Calculated properties

compound; space group; system; theory; bond angle Ge-O-Ge [degrees]
diamond-cubic Ge; Fd-3m; S on Ge's site next to interstitial O, at the measured lattice, charge +2, Cs symmetry, atom: the defect's O, with 2 Ge as neighbours; r2SCAN; 132